DFT results

substitutional Mg on the Sc sublattice at the L12 Al3Sc Σ11[1-10](113) STGB (solute on the roomiest Sc site, 1.11 nm² of boundary per solute atom) was studied in r2SCAN meta-GGA (remark: not checked against measurements), where its segregation energy from a substitutional site in bulk Al3Sc (negative if bound) equals -0.16 eV.